First-principles data

C49 zirconium disilicide (001) surface, 5.5 Å thick film | DFT-r2SCAN | work function Φ 4.32 eV [expt.: ZrSi2 (Cmcm): work function = 3.95 eV]
GeSi3 [R3m], (11-20) surface, 3.9 Å film, hydrogen-capped | SevenNet-l3i5 (machine-learned potential) | surface formation energy with respect to the bulk and H2 molecules 0.171 J/m2
In3AlGa2P3As3 [P31m] | DFT-PBE | a-axis length 7.126 angstrom | c 6.823 angstrom | crystal density 4.586 g/cc | average nearest-neighbor distance 2.503 angstrom | minimum nearest-neighbour distance 2.469 angstrom
trigonal Ca1 Mn2 P2 (11-20) surface [No. 164], 3.7 Å thick film | DFT-PBEsol | work function Φ 3.79 eV
tetragonal NbP (niobium phosphide) [No. 109], point defect Hf_{Nb}, 1 in every 18 substituted | DFT (LDA) | a-axis length 3.303 angstrom | c 11.28 angstrom | average nearest-neighbor distance at the 6-coordinate dopant site 2.548 angstrom | change in cell volume per atom 0.701 %
monoclinic Hf3 S8 Zr1 [No. 10], 2D sheet, 2 layers thick | HSE06@PBE | calculated E_g 2.00 eV
orthorhombic Hg1 Pb3 Se1 Te3 (010) surface [No. 38], 12.1 Å thick film | rSCAN | ionization energy 4.92 eV
trigonal As2 In6 P3 Sb1 [No. 157] | PET-MAD-S 1.6 (machine-learned potential) | formation energy -0.32 eV per atom
In2Ga3As5 [Cm] | DFT-r2SCAN | calculated minimum vertical band gap 0.424 eV [expt.: Ga0.6In0.4As (alloy, F-43m): band gap = 0.9 eV (polycrystal, direct, n-type, extrapolated to 0 K, optical absorption)]
hexagonal FePd (iron palladium) [No. 194], (10-10)-oriented surface, 4.6 Å thick film | DFT-PBE | work function Φ 4.60 eV
PbFCl-type zirconium oxysulfide, point defect Lu_{Zr}, 1 in every 8 substituted | DFT-PBEsol | calculated maximum bandgap in the neighbourhood of the Fermi energy 0.828 eV | calculated HOMO-LUMO gap 0.000 eV
rock-salt potassium chloride (110) surface [No. 225], 11.0 Å thick film | DFT-r2SCAN | average nearest-neighbor distance 3.087 angstrom | separation of the film's two opposite outermost atomic planes 8.815 angstrom | minimum nearest-neighbour distance 3.062 angstrom